## the product complex of the gas-phase abstraction Pt(acac)2 + OH → Pt(CH3C(O)CHC(CH2)O)(acac) + H2O, doublet; acac: acetylacetonate
PW6B95-D3(BJ)//ωB97X-D3(BJ) results
remark: not checked against measurements
relative enthalpy at 298 K (vs. separated reactants): -123.9 kJ mol⁻¹

## the product complex of the gas-phase ligand exchange MoO2F2 + Al(C2H5)3 → MoO2(C2H5)F + Al(C2H5)2F, singlet
PBE0-D3(BJ)//ωB97X-D3(BJ) results
remark: not checked against measurements
relative enthalpy at 298 K (vs. separated reactants): -202.3 kJ mol⁻¹